DFT results

| Formula | Space group | Case | Theory | Remark | Result |
|---|---|---|---|---|---|
| In2Sb4Se4Te5 | Cm, No. 8 | 2D sheet, thickness 1 layer | HSEsol | - | electron affinity (EA) 4.8 eV |
| Cs2Pt3Te4 | Fmmm, No. 69 | neutral cesium vacancy defect, 36-atom supercell, elemental reference states | DFT (r2SCAN) | - | defect formation energy 2.5 eV |
| NaO3Cl | P213, No. 198 | (0 0 1) surface, d_slab = 9.9 Å | hybrid DFT (HSE06) | - | electron affinity (EA) 0.7 eV |
| MgCd2STe2 | Cm, No. 8 | - | DFT (PBEsol) | - | θD from the mean sound velocity 183.8 K |
| Ba12Al2Zn | I4/m, No. 87 | - | PET-OMAD-S (machine-learned potential) | - | formation energy per atom 0.0 eV per atom |
| CdPSe2S | - | Br substituting for Se in a sheet, 1 in 12 | DFT (r2SCAN) | doubtful | substitutional energy 0.4 eV |
| ScPt2Si | Cmcm | (110) surface, 10.3 Å film | DFT (LDA) | - | density of states within about 0.2 eV of the Fermi energy 0.409 states/eV per atom |
| TiBiAl2O6 | R3, No. 146 | neutral interstitial lithium atom, supercell size: 40 atoms | r²SCAN+D3(BJ) | - | near-EF spin polarization 96.15 %; net magnetic moment of the simulation cell (spin only) 5 μB; largest on-site spin moment 0.951 μB |